First-principles data

According to PET-MAD-S 1.6 (machine-learned potential), AlAs2Ga2P in Imm2, orthorhombic has a lowest optical phonon frequency at Γ (imaginary shown as negative) of 78.85 cm-1.
According to PBEsol, FePtSi2 in P21 has a lowest optical phonon frequency at Γ (imaginary shown as negative) of 89.15 cm-1.